{"compound": "orthorhombic Ta-Rh-Al compound TaRhAl", "space_group": "Imma", "system": "in the unit cell of TaCuAl", "method": "PBEsol", "density of states within about 0.2 eV of the Fermi energy [states/eV per atom]": 0.964}
{"compound": "trigonal tantalum zirconium carbide (Ta₂Zr₄C₃)", "space_group": "P3m1", "method": "LDA", "density of states within about 0.2 eV of the Fermi energy [states/eV per atom]": 0.979}
{"compound": "tetragonal Zr-Ni-Al compound ZrNi₆Al", "space_group": "P4/mmm", "method": "PBEsol", "density of states within about 0.2 eV of the Fermi energy [states/eV per atom]": 0.751}
{"compound": "tetragonal Ba-Au-Sn compound BaAu₂Sn₂", "space_group": "I4/mmm", "method": "HSE12s", "density of states within about 0.2 eV of the Fermi energy [states/eV per atom]": 0.390}
{"compound": "Y3PdZn3Si2", "space_group": "P-62m", "method": "vdW-DF-cx", "density of states within about 0.2 eV of the Fermi energy [states/eV per atom]": 0.442}
{"compound": "Ta2V3", "space_group": "Fmmm", "system": "at 12 GPa", "method": "GAM", "density of states within about 0.2 eV of the Fermi energy [states/eV per atom]": 1.425}
{"compound": "hexagonal La-Pt-Ag compound LaPt₄Ag", "space_group": "P6̄m2", "method": "AM05+SOC", "density of states within about 0.2 eV of the Fermi energy [states/eV per atom]": 0.716}
{"compound": "tetragonal Nb-Au compound NbAu", "space_group": "P4/nmm", "method": "MS2", "density of states within about 0.2 eV of the Fermi energy [states/eV per atom]": 0.819, "mean magnitude of the group velocity on the Fermi surface [10⁵ m/s]": 4.981}
{"compound": "Hf2AuC", "space_group": "R3m", "system": "on the lattice of Nb2AuC", "method": "rev-vdW-DF2", "density of states within about 0.2 eV of the Fermi energy [states/eV per atom]": 0.809, "mean magnitude of the group velocity on the Fermi surface [10⁵ m/s]": 3.193}
{"compound": "cubic Ir-Ni compound IrNi₇", "space_group": "Fm3̄m", "method": "PBEsol+SOC", "density of states within about 0.2 eV of the Fermi energy [states/eV per atom]": 1.798, "largest local spin magnetic moment μ_spin [μ_B]": 0.778, "maximum magnitude of the site-projected orbital moment [μ_B]": 0.068}
{"compound": "Nb5Zn", "space_group": "P-62m", "system": "on the lattice of Zr5Zn", "method": "r2SCAN", "density of states within about 0.2 eV of the Fermi energy [states/eV per atom]": 1.321, "free-carrier plasma energy averaged over all directions [eV]": 3.242, "unscreened plasma energy in the basal plane [eV]": 3.174, "c-axis unscreened plasma energy [eV]": 3.372, "ρ × λ (directional average) [10⁻¹⁶ Ω m²]": 12.84, "ab-plane ρ × λ [10⁻¹⁶ Ω m²]": 14.08}
{"compound": "cubic Rh-Ga compound RhGa", "space_group": "Pm3̄m", "system": "in the unit cell of CoGa", "method": "r2SCAN+SOC", "density of states within about 0.2 eV of the Fermi energy [states/eV per atom]": 0.282, "mean magnitude of the group velocity on the Fermi surface [10⁵ m/s]": 6.077, "free-carrier plasma energy averaged over all directions [eV]": 5.827, "ρ × λ (directional average) [10⁻¹⁶ Ω m²]": 13.31}
{"compound": "D019 WCo₃", "system": "-2% strain applied along the [0001] axis", "method": "LDA+SOC", "density of states within about 0.2 eV of the Fermi energy [states/eV per atom]": 0.942, "largest local spin magnetic moment μ_spin [μ_B]": 0.171, "maximum magnitude of the site-projected orbital moment [μ_B]": 0.007}
{"compound": "triclinic Hf₃STe₃Se₂", "space_group": "P1", "method": "rVV10", "density of states within about 0.2 eV of the Fermi energy [states/eV per atom]": 0.080}
{"compound": "BaCu3In", "space_group": "I4mm", "method": "r2SCAN", "density of states within about 0.2 eV of the Fermi energy [states/eV per atom]": 0.403}
{"compound": "tetragonal titanium vanadium silicide (TiVSi)", "space_group": "P4/nmm", "method": "MVS", "density of states within about 0.2 eV of the Fermi energy [states/eV per atom]": 0.502}
{"compound": "tetragonal Ta-Nb-Mo-Rh compound TaNbMoRh", "space_group": "P4mm", "method": "optB88-vdW", "density of states within about 0.2 eV of the Fermi energy [states/eV per atom]": 0.772, "mean magnitude of the group velocity on the Fermi surface [10⁵ m/s]": 3.862}
{"compound": "cubic Mo-Cd compound MoCd₄", "space_group": "Im3̄m", "method": "WC", "density of states within about 0.2 eV of the Fermi energy [states/eV per atom]": 0.709, "spin polarization near the Fermi level [%]": -45.20, "largest local spin magnetic moment μ_spin [μ_B]": 1.714}
{"compound": "CoPtSi2", "space_group": "Pmc21", "method": "BEEF-vdW", "density of states within about 0.2 eV of the Fermi energy [states/eV per atom]": 0.265}
{"compound": "monoclinic Mo-Nb-Al compound MoNbAl₆", "space_group": "C2/m", "method": "LAK", "density of states within about 0.2 eV of the Fermi energy [states/eV per atom]": 0.147, "spin polarization near the Fermi level [%]": 13.91, "largest local spin magnetic moment μ_spin [μ_B]": 0.603}
{"compound": "B2 IrAl", "space_group": "Pm-3m", "system": "-0.75% uniaxial strain along [001]", "method": "r2SCAN", "density of states within about 0.2 eV of the Fermi energy [states/eV per atom]": 0.240, "mean magnitude of the group velocity on the Fermi surface [10⁵ m/s]": 3.833, "strain energy [meV/atom]": 0.692, "applied uniaxial stress (σ > 0 for tension) [GPa]": -2.310}
{"compound": "cubic Li-Hf-Cu compound LiHfCu₄", "space_group": "F4̄3m", "method": "BLYP", "density of states within about 0.2 eV of the Fermi energy [states/eV per atom]": 0.572}
{"compound": "trigonal La-In-Ga compound La₃In₂Ga", "space_group": "P3̄m1", "system": "+1.5% strain applied along the [112̄0] axis", "method": "mBEEF", "density of states within about 0.2 eV of the Fermi energy [states/eV per atom]": 0.581}
{"compound": "tetragonal hafnium vanadium phosphide (HfV₃P₂)", "space_group": "I4mm", "system": "+0.75% (110) biaxial strain", "method": "HISS", "density of states within about 0.2 eV of the Fermi energy [states/eV per atom]": 0.418, "strain energy [meV/atom]": 2.517, "avg. in-plane stress (+ = tension) [GPa]": 3.804}
{"compound": "tetragonal barium titanium phosphide (BaTi₂P₂)", "space_group": "I4/mmm", "method": "r2SCAN", "density of states within about 0.2 eV of the Fermi energy [states/eV per atom]": 0.793, "free-carrier plasma energy averaged over all directions [eV]": 3.526, "unscreened plasma energy in the basal plane [eV]": 3.672, "c-axis unscreened plasma energy [eV]": 3.215, "ρ × λ (directional average) [10⁻¹⁶ Ω m²]": 14.73, "ab-plane ρ × λ [10⁻¹⁶ Ω m²]": 13.49}
{"compound": "orthorhombic Hf₃TaCN₃", "space_group": "Pmmm", "method": "AM05", "density of states within about 0.2 eV of the Fermi energy [states/eV per atom]": 0.309}
{"compound": "cubic Ca-Li-Sc-In compound CaLiScIn", "space_group": "F4̄3m", "method": "PBEsol", "density of states within about 0.2 eV of the Fermi energy [states/eV per atom]": 0.727, "mean magnitude of the group velocity on the Fermi surface [10⁵ m/s]": 3.021, "Hill shear modulus [GPa]": 27.19, "E_VRH [GPa]": 67.44, "C11 [GPa]": 63.34, "C12 [GPa]": 33.19}
{"compound": "IrO2", "space_group": "P42/mnm", "system": "-1.5% uniaxial strain along [001]", "method": "r2SCAN", "density of states within about 0.2 eV of the Fermi energy [states/eV per atom]": 0.473, "free-carrier plasma energy averaged over all directions [eV]": 3.926, "unscreened plasma energy in the basal plane [eV]": 4.287, "c-axis unscreened plasma energy [eV]": 3.082, "ρ × λ (directional average) [10⁻¹⁶ Ω m²]": 11.96, "ab-plane ρ × λ [10⁻¹⁶ Ω m²]": 10.46}
{"compound": "tetragonal barium copper arsenide (BaCu₂As₂)", "space_group": "P4/nmm", "method": "LDA", "density of states within about 0.2 eV of the Fermi energy [states/eV per atom]": 0.371}
{"compound": "Na2AgAuTe2", "space_group": "P-6m2", "method": "PBEsol", "density of states within about 0.2 eV of the Fermi energy [states/eV per atom]": 0.028, "Hill shear modulus [GPa]": 12.51, "E_VRH [GPa]": 33.38, "C11 [GPa]": 98.18, "C12 [GPa]": 66.43, "C13 [GPa]": 13.61}
{"compound": "hcp zirconium", "system": "[112̄0]–[0001] shear strain: +1.5%", "method": "rev-vdW-DF2", "density of states within about 0.2 eV of the Fermi energy [states/eV per atom]": 1.116, "mean magnitude of the group velocity on the Fermi surface [10⁵ m/s]": 2.880, "strain energy [meV/atom]": 0.345, "shear stress [GPa]": 0.322}
{"compound": "orthorhombic magnesium zirconium nitride (MgZr₃N)", "space_group": "Pmmm", "system": "pressurized to 4 GPa", "method": "MS2", "density of states within about 0.2 eV of the Fermi energy [states/eV per atom]": 0.560}